First-principles data

With DFT-r2SCAN, we obtain for cobalt titanium sulfide (CoTi<sub>4</sub>S<sub>8</sub>) in C2/m, #12 a mean linear thermal expansion at 300 K in the full quasi-harmonic approximation by r2SCAN of 17.0 10⁻⁶/K and a share of the positive part of the expansion at 300 K that modes with a negative Grüneisen parameter cancel, by r2SCAN of 0.00 %.

Calculations on lead titanium oxide (Pb<sub>3</sub>Ti<sub>2</sub>O<sub>7</sub>) in I4/mmm, #139 with an optimally tuned hybrid (PBE-based) yield a tuned share of exact exchange at short range of 15.1 % and a spread of the Wannier function that it's tuned on of 2.34 Å².

Calculations on the (101) surface of Ti2Ge3 in Cmce with DFT-r2SCAN yield a surface energy of 1.25 J/m2.

With r2SCAN, by a search for non-collinear orders, we obtain for intermetallic Hf<sub>2</sub>Mn<sub>3</sub>Ir in R-3m, #166 a net moment with spins free to turn of 2.81 μB per formula unit.

With diffusion Monte Carlo on cohesion (with LDA's fixed nodes, against r2SCAN), we obtain for Al<sub>2</sub>SiTe in I-42d, #122 a correction by diffusion Monte Carlo to the cohesive energy of 0.02 eV per atom.

Calculations on the (111) surface of Fe6Ga2B in Fm-3m with DFT-r2SCAN yield a work function of 4.68 eV.

With DFT-r2SCAN, we obtain for intermetallic Fe<sub>3</sub>Ir<sub>5</sub> in Cmmm, #65 a shear modulus of 140 GPa and a Young's modulus of 360 GPa.

Calculations on the intermetallic Ta<sub>3</sub>Mn<sub>7</sub>FeAl (0001) surface in P3m1, #156 with DFT-r2SCAN yield a surface energy of 2.18 J/m2.

With DFT-r2SCAN, we obtain for intermetallic VFeCo<sub>4</sub>Ga<sub>2</sub> in R-3m, #166 a shear modulus of 102 GPa and a Young's modulus of 261 GPa.

Calculations on θ-Ni<sub>2</sub>Si in P6<sub>3</sub>/mmc, #194 with DFT-r2SCAN yield a shear modulus of 68 GPa and a Young's modulus of 186 GPa. In the lab, Ni2Si (Pnma) shows a Young's modulus of 160.88 GPa.

With DFT-r2SCAN, we obtain for scandium sulfide (ScS) in P6<sub>3</sub>/mmc, #194 a formation energy of -2.06 eV/atom. In the lab, ScS (NaCl type, Fm-3m) shows a formation enthalpy of -413 kJ/mol (298 K).

With DFT-r2SCAN, we obtain for the (110) surface of TaCu3 in Fm-3m a surface energy of 2.24 J/m2.

With DFT-r2SCAN, we obtain for the (100) surface of barium molybdenum oxide (Ba<sub>3</sub>Mo<sub>2</sub>O<sub>8</sub>) in C2/c, #15 a surface energy of 0.57 J/m2.

Calculations on Sc<sub>6</sub>As<sub>5</sub>Te in C2/m, #12 with DFT-r2SCAN yield a magnetic moment of 0.00 μB/atom.

With the RPA on the spins' coupling (on r2SCAN+U's orbitals), we obtain for MnSc2Se2S2 in Cm a lead of parallel spins by the RPA of -7 meV per magnetic atom.

With the RPA on formation and cohesion (on r2SCAN's orbitals), we obtain for In3Te2 in R-3m a cohesive energy by the RPA of 2.67 eV per atom.